Computed values

We ran DFT-r2SCAN on Mg5Ag4Ge (P4/mmm, #123) and found that its formation enthalpy is -0.17 eV atom⁻¹.
We ran r2SCAN+rVV10 on Ba12GaSi3S20 (Pm, #6) and found that its formation enthalpy is -2.01 eV atom⁻¹.
When Na2SrCl4 (Cmcm, #63) is calculated with r2SCAN+rVV10, the formation enthalpy is -2.45 eV atom⁻¹.
When K2NaAgSe2 (Ibam, #72) is calculated with r2SCAN+rVV10, the formation enthalpy is -1.05 eV atom⁻¹.